Simulation summary

[r2SCAN+SOC] CuIrBa2 in R3m, No. 160: density of states within about 0.2 eV of the Fermi level = 0.547 states/eV per atom
[SCAN] InTlSeCl6 in I-4, No. 82, at the lattice parameters of TlInSeBr6: calculated band gap = 2.9 eV
[LDA] Rh2As in Fm-3m: density of states within about 0.2 eV of the Fermi level = 0.344 states/eV per atom, mean Fermi velocity = 8.085 10⁵ m/s
[r2SCAN] CdPb6Te7 in I4/mmm, No. 139 (remark: without LO-TO splitting): highest zone-center phonon = 133 cm⁻¹
[HISS] Ni2YMg2 in I4/mmm, No. 139 (remark: without LO-TO splitting): highest zone-center phonon = 346 cm⁻¹
[PBEsol] Ga2InPSb2 in Cm, No. 8: volume = 28 Å³ per atom
[PET-OMat-S (machine-learned potential)] Ti4P5 in I4/m: shear modulus (Hill average) = 59.22 GPa, Young's modulus (Hill average) = 148.5 GPa, elastic constant C11 = 199.7 GPa, elastic constant C12 = 52.10 GPa, elastic constant C13 = 30.62 GPa, elastic constant C33 = 285.8 GPa
[HSE06] AgLaOSe in P4/nmm, No. 129: electron effective mass = 0.28 electron masses
[PET-OMat-S (machine-learned potential)] MoRbF6 in R-3, No. 148: volume = 18 Å³ per atom
[PBEsol] AgSr2LiP2 in P-6m2, No. 187: formation energy = -0.9 eV per atom
[rev-vdW-DF2] famatinite Cu3SbS4 in I-42m, No. 121, +2% strain along the [100] axis, no transverse cell relaxation: density of states within about 0.2 eV of the Fermi level = 0.221 states/eV per atom
[MACE-MPA-0 (machine-learned potential)] Ir4Sb3AsTe4 in Cm, No. 8: bulk modulus = 126 GPa